First-principles data

V_O in amorphous In-Ga-Zn-O (In:Ga:Zn = 1:3:2 at. ratio), N = 168 atoms, sample 3, EF − E_CBM = 0, with respect to ½O₂ / HSE06 (remark: a learned potential made the glass; not checked against measurements) / lowest formation energy plus long-range migration barrier (charge +2): 4.22 eV